AsOF [Pnma] by HSE06+D3(BJ) → calculated direct gap Eg,dir 5.664 eV, energy difference ΔE with respect to the P21 phase 48.78 meV per atom